InGaZnO4 (amorphous, quench rate = 3 K/ps), 24 Ga atoms, undefected host, quenched structure no. 7 | LAK on r2SCAN geometries (remark: such values missed their lab check; a learned potential made the glass) | mean size of the quadrupole coupling C_Q of ⁷¹Ga (over all) 16.0 MHz | mean size of the quadrupole coupling C_Q of ⁷¹Ga (over the 17 bonded to 4 O) 16.1 MHz | mean size of the quadrupole coupling C_Q of ⁷¹Ga (over the 7 bonded to 5 O) 15.5 MHz